First-principles data

## AlNi₃Si₂ (space group P3̄m1)
r2SCAN results
dNN(Ni–Si): 2.36 Å
dNN(Ni–Al): 2.44 Å

## Au₅Cu₄Zn₄ (space group I4/m)
r2SCAN results
dNN(Cu–Cu): 2.53 Å
dNN(Au–Zn): 2.58 Å

## B₆Ta₃V₂ (space group Cmmm)
r2SCAN results
dNN(B–B): 1.80 Å
dNN(V–B): 2.25 Å
dNN(Ta–B): 2.35 Å

## MoRuV₂ (space group P4/mmm)
r2SCAN results
dNN(V–Mo): 2.62 Å
dNN(V–Ru): 2.62 Å

## DyNa₂SbTe₄ (space group P2/m)
r²SCAN+rVV10 results
dNN(Sb–Te): 3.07 Å
dNN(Dy–Te): 3.08 Å
dNN(Na–Te): 3.21 Å

## Br₆CdCs₂Cu₂ (space group C2/m)
r²SCAN+rVV10 results
dNN(Cu–Br): 2.35 Å
dNN(Cd–Br): 2.75 Å
dNN(Cs–Br): 3.69 Å

## CCoEr (space group P4₂/mmc)
r2SCAN results
dNN(Co–C): 1.81 Å
dNN(Er–C): 2.48 Å

## ScCo2Al (space group Pmma)
r2SCAN results
dNN(Co–Co): 2.33 Å
dNN(Co–Al): 2.52 Å
dNN(Sc–Co): 2.64 Å

## Be₂Cl₈PuRb (space group R3̄)
r²SCAN+U results
dNN(Be–Cl): 1.93 Å
dNN(Pu–Cl): 2.75 Å
dNN(Rb–Cl): 3.61 Å

## AuPt₄Si₃Sr₂ (space group P4̄m2)
r2SCAN results
dNN(Pt–Si): 2.34 Å
dNN(Pt–Au): 2.65 Å
dNN(Sr–Pt): 3.25 Å

## BNi₄Tm (space group P6/mmm)
r2SCAN results
dNN(Ni–B): 2.02 Å
dNN(Ni–Ni): 2.45 Å
dNN(Tm–B): 2.82 Å
dNN(Tm–Ni): 2.82 Å

## Li2Pb2O3 (space group P21/c)
r²SCAN+rVV10 results
dNN(Li–O): 1.85 Å
dNN(Pb–O): 2.20 Å

## Cl₈Na₂PbTc (space group P2/m)
r²SCAN+rVV10 results
dNN(Tc–Cl): 2.36 Å
dNN(Na–Cl): 2.67 Å
dNN(Pb–Cl): 2.74 Å

## CLa₂P₂Ru₂ (space group C2/m)
r2SCAN results
dNN(Ru–C): 1.90 Å
dNN(Ru–P): 2.35 Å
dNN(La–C): 2.77 Å

## ordered Sr₀.₂Ca₀.₈Pd (space group P4/mmm)
r2SCAN results
dNN(Ca–Pd): 2.99 Å
dNN(Sr–Pd): 3.22 Å

## MnO₆PbPt (space group P3̄1c)
r2SCAN results
dNN(Mn–O): 1.89 Å
dNN(Pt–O): 1.99 Å
dNN(Pb–O): 2.22 Å

## LaLi₂N₄Tc (space group Pmn2₁)
r2SCAN results
dNN(Tc–N): 1.80 Å
dNN(Li–N): 2.01 Å
dNN(La–N): 2.47 Å

## Zn2(PO4)(OH) (space group Pnnm)
r2SCAN results
dNN(H–O): 0.97 Å
dNN(P–O): 1.54 Å
dNN(Zn–O): 1.99 Å

## Ba2MgZn3Si4 (space group P-4m2)
r2SCAN results
dNN(Zn–Si): 2.55 Å
dNN(Mg–Si): 2.68 Å
dNN(Ba–Si): 3.39 Å

## F₈Hg₃Tl₂ (space group C2/m)
r2SCAN results
dNN(Hg–F): 2.28 Å
dNN(Tl–F): 2.64 Å

## AlCaIn₂Pd₄ (space group R3̄m)
r2SCAN results
dNN(Pd–Al): 2.45 Å
dNN(Pd–In): 2.68 Å
dNN(Ca–Pd): 3.06 Å

## AuBe₅ (space group F4̄3m)
r2SCAN results
dNN(Be–Be): 2.15 Å
dNN(Au–Be): 2.53 Å

## YMgAl4 (space group Immm)
r2SCAN results
dNN(Al–Al): 2.66 Å
dNN(Mg–Al): 2.97 Å
dNN(Y–Al): 3.08 Å

## CdO₈P₂Zn₂ (space group P1̄)
r2SCAN results
dNN(P–O): 1.53 Å
dNN(Zn–O): 1.99 Å
dNN(Cd–O): 2.18 Å

## CaIn₂S₄ (calcium indium sulfide) (space group Imma)
r2SCAN results
dNN(In–S): 2.46 Å
dNN(Ca–S): 2.74 Å

## Tl2F3 (space group C2/m)
r2SCAN results
dNN(Tl–F): 2.12 Å

## AgBiS₄Sb (space group Imma)
r²SCAN+rVV10 results
dNN(Ag–S): 2.50 Å
dNN(Sb–S): 2.62 Å
dNN(Bi–S): 2.80 Å

## CoO₁₄S₂Te₂Yb₂ (space group P1̄)
r²SCAN+U results
dNN(S–O): 1.47 Å
dNN(Te–O): 1.88 Å
dNN(Co–O): 2.05 Å
dNN(Yb–O): 2.21 Å

## Ba4Nb4O11 (space group Cmmm)
r2SCAN results
dNN(Nb–O): 2.04 Å
dNN(Ba–O): 2.89 Å

## La2Ni3PdAs4 (space group P-4m2)
r2SCAN results
dNN(Ni–As): 2.40 Å
dNN(Pd–As): 2.52 Å
dNN(La–As): 3.19 Å

## I₆Li₃Na₂Tl (space group C2/m)
r²SCAN+rVV10 results
dNN(Li–I): 2.94 Å
dNN(Na–I): 3.20 Å
dNN(Tl–I): 3.35 Å

## AuHf₂Sb₃ (space group P4̄m2)
r2SCAN results
dNN(Au–Sb): 2.82 Å
dNN(Hf–Sb): 2.97 Å